Calculated properties

Calculations on the orthorhombic CoNi2Si6(100) surface (Immm) (film thickness 3.8 Å) with r2SCAN+rVV10 yield a surface energy γ of 1.80 J m-2.

With DFT (PBEsol), we obtain for a neutral vacant Si site (Va_Si) in tetragonal HfSiSe (hafnium silicon selenide) (P4/nmm) (calculated in a cell of 24 atoms) a theoretical energy separation between the highest filled and lowest empty states of 0.000 eV.